Calculated properties

crystal  space group  case  functional  result
Pt (platinum)  -  (111) facet  BEEF-vdW, on RPBE's structures  BEEF-vdW oxygen adsorption energy E<sub>ads</sub> 1.34 eV; BEEF-vdW adsorption energy of CO -1.49 eV; ΔE_O* − ΔE_CO* (BEEF-vdW) 2.83 eV
Ba<sub>2</sub>Ir<sub>3</sub>O<sub>10</sub>(100) surface  C2/m, monoclinic  -  BEEF-vdW, on RPBE's structures  BEEF-vdW oxygen adsorption energy E<sub>ads</sub> 2.41 eV; BEEF-vdW adsorption energy of OOH 3.84 eV; ΔE_O* − ΔE_OOH* (BEEF-vdW) -1.43 eV
Sc<sub>2</sub>AsP(100) surface  I4<sub>1</sub>/amd, tetragonal  slab: large  BEEF-vdW, on RPBE's structures  BEEF-vdW oxygen adsorption energy E<sub>ads</sub> -0.09 eV
Pd7Sc2Nb12Mo8Se8S32  R3m  (0001) surface, slab: large  BEEF-vdW, on RPBE's structures  BEEF-vdW oxygen adsorption energy E<sub>ads</sub> 2.52 eV; BEEF-vdW adsorption energy of OOH 3.76 eV; ΔE_O* − ΔE_OOH* (BEEF-vdW) -1.24 eV
LuScAs<sub>2</sub>(100) surface  I4<sub>1</sub>/amd, tetragonal  -  BEEF-vdW, on RPBE's structures  BEEF-vdW oxygen adsorption energy E<sub>ads</sub> 0.10 eV
Sc<sub>6</sub>SiS<sub>5</sub>(131) surface  C2/m, monoclinic  -  BEEF-vdW, on RPBE's structures  BEEF-vdW oxygen adsorption energy E<sub>ads</sub> -1.36 eV